First-principles data

[HSE06+BSE] A-La2O3 (remark: doubtful): binding energy E_b of the lowest-energy direct exciton = 0.493 eV, refractive index at 589 nm including excitonic effects = 2.202; vs experiment: refractive index = 2.03 (at 589 nm, only one index listed)
[HSE06+D3] F3 H2 P1 (space group Cmcm), at 1.5 GPa (remark: without LO-TO splitting): highest optical phonon frequency at Γ = 2693 1/cm
[hybrid DFT (HSE06)] Bi2 Ni1 Pd8 Pt1 (space group C2/m): average volume per atom = 16 Å^3/atom
[r2SCAN-L] AuCuZn (space group P3m1): density of states N(E) averaged over approximately E_F ± 0.2 eV = 0.284 states/eV per atom, mean Fermi velocity ⟨v_F⟩ = 11.21 10⁵ m/s